We ran r²SCAN molecular dynamics on the recoil ejection of SiCl from the surface of HCl-treated Si(111) (starting termination of one H per top Si, uptake of 0.9 HCl per nm²) (SiCl group with 3 Si–Si bonds to the solid and its Si at 2.24 Å below the outermost atom, launched as a whole along the outward normal, 1.15 nm² surface cell, T = 0 K) (remark: this method missed its lab check on differences between elements' cohesive energies; the threshold for a recoil of one of its atoms alone could be quite different) and found that its threshold recoil energy is 9.21 eV and its ratio of the threshold recoil energy to the frozen-atom removal energy is 1.46.